Calculated properties

Q: What does HSE06 on r²SCAN geometries give for an O atom (bonded to 1 In, 1 Ga and 2 Zn; 3.71 Å from the defect) at interstitial H (charge -1; as a hydroxyl; nearest metals Ga at 2.3 Å, Ga at 2.6 Å, In at 2.9 Å, Ga at 2.9 Å and Zn at 3.0 Å) in a-InGaZnO$_{4}$ model prepared by cooling at 270 K/ps (remark: such values missed their lab check; a learned potential made the glass; metals trap two of the electrons, and in HSE06 such forms are almost never as stable as charge +1; includes a lasting rearrangement of the glass)?
A: The NQCC C_Q for ¹⁷O is 3.44 MHz.